Computed values

According to r²SCAN, an O atom (bonded to 2 In and 2 Zn; 3.71 Å from the defect) at interstitial H (charge -1; as H on metal; nearest metals Ga at 1.6 Å, Zn at 2.1 Å, Ga at 3.2 Å, Zn at 3.4 Å and In at 3.7 Å) in low-density amorphous structure of InGaZnO₄ at 4.75 grams per cubic centimetre (remark: such values missed their lab check; a learned potential made the glass; usually not the lowest form at this charge) has a ¹⁷O quadrupolar coupling constant C_Q of -1.25 MHz and an electric field gradient asymmetry parameter of 0.22.